Crystal; Symmetry; System; Theory; Calculated widest gap near the Fermi level [eV]; Calculated gap between filled and empty levels [eV]
InGa3Al2Sb6; C2; -; DFT-HSE06; 1.060; 1.060
InAl2Sb3; Pm; neutral indium on the aluminum site (site 1 of 4), 48 atoms/cell; GW (G0W0@r2SCAN); 1.449; 1.449